Computed values

rev-vdW-DF2 gives the band of the rock of CH3 bonded to N (mixed with the rock of CH3 bonded to C; the higher in wavenumber of 2 such; 2 modes per cell) at the reacting site before the step N-Hf(NH2)(NEtMe)2* + NH3 → N-Hf(NH2)2(NEtMe)* + HNEtMe (earlier: Hf(NEtMe)4 binds at N-H and loses NEtMe as HNEtMe, then NH3 replaces the grafted group's NEtMe with NH2, releasing HNEtMe) on NH₂/NH-terminated β-Si₃N₄(0001) (6.0 NH₂ nm⁻², 6.0 NH nm⁻²) (1.5 nm² cell) (remark: not checked against measurements) a surface-normal component of the infrared intensity per cell of 12 km/mol.
DFT (PBEsol) gives the band of the bend of OH bonded to Si (mixed with the Si-O stretch of OH bonded to Si; motion of the slab's own bonds; one mode per cell) at the reacting site after the step O-H* + HfCl4 → O-HfCl3* + HCl on (2×1)-reconstructed Si(100) surface with each dimer capped by one OH and one H and all OH on the same side of the row (1.2 nm² cell) (remark: not checked against measurements; the product may have lower forms) a surface-normal component of the infrared intensity per cell of 3.5 km/mol.
DFT (PBEsol) gives the band of the Si-O stretch of OH bonded to Si (mixed with the bend of OH bonded to Si; motion of the slab's own bonds; the lower in wavenumber of 2 such; 3 modes per cell) at the reacting site before the step O-HfCl3* + glycol → O-HfCl2(OCH2CH2OH)* + HCl (earlier: HfCl4 binds at O-H and loses Cl as HCl) on SiO₂(101) (α-cristobalite, 4.9 single silanols/nm²) (1.6 nm² cell) (remark: not checked against measurements; rough, from few k-points) an in-plane IR intensity per cell (x + y) of 350 km/mol.
r2SCAN+rVV10 predicts that the band of the rock of CH3 bonded to Ir (2 modes per cell) at the reacting site before the step Me* + H* → CH4 (earlier: CH4 dissociates at a bond to H) on clean Ir(111) surface (1.0 nm² cell) (remark: not checked against measurements) has a surface-normal component of the infrared intensity per cell of 0.0 km/mol.